First-principles data

| Crystal | Symmetry | System | Method | Remark | Result |
|---|---|---|---|---|---|
| Si_Ge in a puckered GeSe single layer without substrate | - | - | r²SCAN+rVV10+SOC | an unsure charge correction; such values missed their lab check | (2+/+) thermodynamic transition level above the valence band edge -0.63 eV; (2+/+) thermodynamic transition level below the conduction band edge 2.20 eV; Fermi-level position of the +2/+1 charge-state transition, with the vacuum level as zero -5.60 eV; (0/2-) thermodynamic transition level above the valence band edge 1.70 eV; (0/2-) thermodynamic transition level below the conduction band edge -0.13 eV; Fermi-level position of the 0/-2 charge-state transition, with the vacuum level as zero -3.27 eV |
| clean TiN(100) | - | Co atom (in C11H10Co2O5; bonded to 5 C and Co) of the adsorbed product of the step CCTBA → CO* + C11H10Co2O5* (CCTBA dissociates at its Co-C bond), coverage 0.86 per nm² | r²SCAN+rVV10 | the product may have lower forms | shortest Co–C bond length 1.72 angstrom; length of the longest cobalt–carbon bond 1.98 angstrom; Co-Co bond distance 2.45 angstrom; height relative to the topmost heavy atom of the surface before adsorption 4.0 angstrom |
| A-type lanthanum oxide | - | antimony incorporated on the lanthanum sublattice (Sb$_\text{La}$), net spin 1 μB at charge +1 and 0 μB at charge 0 | HISS | one charge is never the lowest (negative U); the host also self-traps holes; such barriers missed their lab check, and real ones can be far lower | classical thermal barrier for hole capture from the 1D configuration-coordinate model, starting charge state 0 0.33 eV; Marcus activation energy for hole capture by the defect in charge state 0 0.21 eV |
| C(100)-(2×1):H diamond, singly H-terminated dimer atoms | - | etch step (*C)2(*CH)CH + Br(g) → (*C)2(*CH)C• + HBr(g) (Br• taking H), 1.01 nm² cell | HSE06-D3(BJ)//r²SCAN+rVV10 with a CCSD(T) cluster correction | this method missed its lab check on barriers; no saddle was found; semilocal DFT tends to lower or remove radicals' barriers; the gas has taken charge in one state, which semilocal DFT tends to put too low | activation energy from the adsorbed state 1.23 eV |
| reaction Mo((CH$_3$)$_3$CN)2(N(CH$_3$)$_2$)2* → Mo((CH$_3$)$_3$CN)2(CH$_3$NCH$_2$)(N(CH$_3$)$_2$)* + H* on Mo(110) precovered with 9.1 CO per nm² | - | 1.75 nm² cell | harmonic transition-state theory on rev-vdW-DF2 | this method missed its lab check on clean surfaces' barriers; any barrier to entering the layer is left out; may be too fast, as any rise to the separated fragments isn't counted | log10 of the reactive sticking coefficient at 300 °C, neglecting site blocking by the layer -1.5 |
| tetragonal iridium oxide | P4$_2$/mnm, tetragonal | N at a vacancy trap on the Ir sublattice, N next to 1 O, host O displaced off the lattice sites | DFT-r2SCAN | - | minimum N-O distance 1.20 angstrom; off-center displacement of N from the vacancy at the nearest ideal O site 0.07 angstrom; distance from N to the nearest Ir vacancy 2.0 angstrom |
| cubic copper | Fm$\bar{3}$m, cubic | Mn-Cl complex formed by replacing two Cu atoms with one Mn and one Cl, 108-site supercell, 3.74 Å apart, on lattice sites 3.57 Å apart, sharing 4 host neighbours | DFT-r2SCAN | - | minimum Cl-Cu distance 2.53 angstrom; offset Δr(Cl) from the lattice site 0.14 angstrom |
| wurtzite GaN | P63mc | Li on Ga's site next to Mg on Ga's site, in its lowest form at each charge | DFT-r2SCAN | not checked against measurements | lowest principal value of the elastic dipole tensor for q = -1, E$_F$ = E$_{VBM}$ (positive = expansive) 3.6 eV; middle of the three eigenvalues of the elastic dipole P, charge state q = -1, Fermi level pinned at the VBM, P > 0 for expansion 5.9 eV; highest principal component of the elastic dipole tensor, P$_{max}$ (charge state -1, Fermi level at the valence band maximum, positive for expansion of the host) 8.4 eV |